Q: What does r2SCAN give for YZrPt6 [P4/mmm]?
A: The mass per unit volume is 16.78 g cm⁻³, the E_hull (compound itself excluded from the hull) is -5 meV atom⁻¹, the E_coh is 6.59 eV atom⁻¹ and the density of states at the Fermi energy is 0.40 per eV per atom.

Task: estimate the r2SCAN result for cubic lead hafnium oxide [Pm-3m].
Answer: mass per unit volume 10.21 g cm⁻³, E_hull (compound itself excluded from the hull) 61 meV atom⁻¹ and E_coh 6.26 eV atom⁻¹

Q: What does r2SCAN give for ScHfN2 [I41/amd]?
A: The mass per unit volume is 9.14 g cm⁻³, the E_hull (compound itself excluded from the hull) is -7 meV atom⁻¹, the E_coh is 7.11 eV atom⁻¹ and the density of states at the Fermi energy is 0.22 per eV per atom.

Q: What does r2SCAN give for TbAsO4 (terbium orthoarsenate) [I41/amd]?
A: The mass per unit volume is 6.23 g cm⁻³ and the E_hull (compound itself excluded from the hull) is -236 meV atom⁻¹.

Task: estimate the HSE06 result for La2SnSe [R-3m].
Answer: mass per unit volume 6.14 g cm⁻³ and E_hull (compound itself excluded from the hull) 49 meV atom⁻¹

Task: estimate the r2SCAN+rVV10 result for chalcopyrite ZnGeSb2.
Answer: mass per unit volume 5.65 g cm⁻³, E_hull (compound itself excluded from the hull) 15 meV atom⁻¹ and E_coh 2.86 eV atom⁻¹

Task: estimate the r2SCAN result for SrNb7O9 [P4/mmm].
Answer: mass per unit volume 6.77 g cm⁻³, E_hull (compound itself excluded from the hull) -2 meV atom⁻¹, E_coh 6.76 eV atom⁻¹ and density of states at the Fermi energy 0.23 per eV per atom

Task: estimate the r2SCAN result for chalcopyrite CuBSe2 [I-42d].
Answer: mass per unit volume 5.71 g cm⁻³, E_hull (compound itself excluded from the hull) 42 meV atom⁻¹ and E_coh 3.97 eV atom⁻¹

Q: What does r2SCAN give for BeCdSi2P4 [I-4]?
A: The mass per unit volume is 3.31 g cm⁻³, the E_hull (compound itself excluded from the hull) is 48 meV atom⁻¹ and the E_coh is 3.79 eV atom⁻¹.

Experimentally, Cu2GeS3 (Cc) has a density of 4.36 g/cm³.
Task: estimate the r2SCAN result for monoclinic copper germanium sulphide [Cc].
Answer: mass per unit volume 4.48 g cm⁻³, E_hull (compound itself excluded from the hull) 9 meV atom⁻¹ and E_coh 3.83 eV atom⁻¹

Q: What does r2SCAN+rVV10 give for ScPt2In2 [P-3m1]?
A: The mass per unit volume is 11.16 g cm⁻³, the E_hull (compound itself excluded from the hull) is -6 meV atom⁻¹, the E_coh is 5.25 eV atom⁻¹ and the density of states at the Fermi energy is 0.27 per eV per atom.

Q: What does r2SCAN give for Sc3Cu4Ge4 [Immm]?
A: The mass per unit volume is 6.52 g cm⁻³, the E_coh is 4.54 eV atom⁻¹ and the density of states at the Fermi energy is 0.195 per eV per atom.